With PBE, we obtain for the Ni_Cu[0] defect in Al3CuNi2 (Cmmm, no. 65) (24-atom cell) a density of states within about 0.4 eV of the Fermi level of 0.335 states/eV per atom. Calculations on the (101) surface of PtS (P42/mmc) (9.0 Å film) with PBE (remark: doubtful: it includes the strain energy of another functional's geometry) yield a surface energy of 0.84 J/m². Calculations on the As_C defect (site 2 of 2) in Si3CGe2 (Cm, no. 8) (1 in 6) with GFN1-xTB (tight binding) yield a density of states within about 0.4 eV of the Fermi level of 0.156 states/eV per atom. With MACE-MPA-0+D3(BJ) (machine-learned potential), we obtain for GaInO3 (R-3) an elastic constant C44 of 70.43 GPa, a Poisson's ratio (Hill average) of 0.318, a longitudinal speed of sound in a polycrystal of 6.409 km/s, a transverse speed of sound in a polycrystal of 3.309 km/s and an elastic Debye temperature of 491.0 K. Calculations on a sheet of SnGeH (with Cl for the outermost H) with LDA (remark: doubtful) yield a work function of 6.43 eV. Calculations on a 2D slab of WSSe (R3m, no. 160) (1 layer) with r2SCAN (remark: doubtful) yield an ionization potential of 5.98 eV. Calculations on a neutral O vacancy in MgZnO2 (R-3m) (52-atom cell) with PBEsol yield a mean outward shift of the defect site's first shell of neighbours of -0.056 Å and a largest shift of a host atom of 0.200 Å. With SevenNet-l3i5 (machine-learned potential), we obtain for In2AlGaO6 (R3) a transverse speed of sound in a polycrystal of 3.510 km/s and an elastic Debye temperature of 521.9 K. Calculations on the Va_O[0] defect (6-fold site) in hexagonal lanthanum oxide (P-3m1, no. 164) (30-atom cell, La-rich) with MACE-MPA-0 (machine-learned potential) yield a defect formation energy of 0.06 eV. Calculations on the Ga_Ge defect (next to 3 Ge and 1 Si) in Ge5SiC2 (P3m1, no. 156) (1 in 20) with LDA (remark: doubtful: it includes the strain energy of another functional's geometry) yield a substitution energy of -0.25 eV. With PBEsol, we obtain for Ga2InScO6 (Cm, no. 8) a density of 5.432 g/cm³, a mean distance to the nearest neighbour of 1.896 Å, a lattice constant a of 12.92 Å, a lattice constant b of 3.198 Å, a lattice constant c of 5.985 Å and a β of the conventional cell of 102.2 °. Calculations on PtZrSiGe (Pmn21, no. 31) with r2SCAN yield a density of states within about 0.4 eV of the Fermi level of 0.371 states/eV per atom. With PBE, we obtain for indium bismuthide (P4/nmm, no. 129) (remark: doubtful) a density of states within about 0.2 eV of the Fermi level of 0.267 states/eV per atom. Calculations on a (11-20)-oriented silver indium telluride surface (R3m, no. 160) (6.9 Å film) with PBE+D3(BJ) yield a theoretical band gap of 0.37 eV. When bulk AgInTe2 (I-42d) is measured, the band gap is 0.93 eV. Calculations on PdPtSi (C2/m, no. 12) with PBEsol yield a shortest distance between two atoms of 2.439 Å. With MEAM (force field), we obtain for Fe4Co6Mn5Ni (Fmmm) a volume of 11.5 Å³ per atom.